| Crystal | Space group | Method | Volume [Å³ per atom] |
|---|---|---|---|
| LaTiN2 | R-3m | PET-MAD-S 1.6 (machine-learned potential) | 13.0 |